Simulation summary

When SrGa2 (space group P6/mmm, hexagonal) is calculated with WC, the density of states within about 0.2 eV of the Fermi energy is 0.453 states/eV per atom and the average electron speed at the Fermi level is 5.242 10⁵ m/s. We ran GW (G0W0 from PBE) on cubic AlLaO3 (space group Pm-3m) (+1% uniaxial strain along [110]) and found that its calculated VBM–CBM gap is 4.6 eV. In experiments on unstrained AlLaO3 (phase not stated), the band gap is 5.8 eV. We ran PBEsol+SOC on a 2D sheet of TiReS4 (+0.75% in-plane biaxial strain) and found that its E_vac − EF is 5.8 eV. When pyrochlore In2Mn2O7 (FM) is calculated with LDA+U, the average volume per atom is 10 Å3/atom. We ran GGA-PBE on a 2D sheet of HfZrSnS6 (+2.4% in-plane biaxial strain) and found that its IP is 6.8 eV. When Ge3SiO8 (space group P2, monoclinic) ((100) plane strained biaxially by -2.25%) is calculated with rigid-ion Morse (force field), the average volume per atom is 9 Å3/atom. When RuCoAl2 (space group I4/mmm, tetragonal) is calculated with revPBE (remark: doubtful: it includes the strain energy of another functional's geometry), the formation energy per atom is -0.6 eV/atom. We ran LDA on La2O3 (space group P-3m1, trigonal) ((10-10) plane strained biaxially by +1.2%) and found that its minimum optical phonon frequency ω_min at the Γ point (imaginary modes negative) is 105.8 cm-1.